Formula  Symmetry  Case  Theory  Lowest zone-center optical phonon frequency (negative if imaginary) [cm-1]
monoclinic Pd$_2$InF$_8$  C2/m  -0.5% strain applied along the [010] axis  r2SCAN  67.07